InYSe2 (indium yttrium selenide) (space group Cmme, orthorhombic) by SevenNet-0 (machine-learned potential) → cell volume per atom 26.4 Å³/atom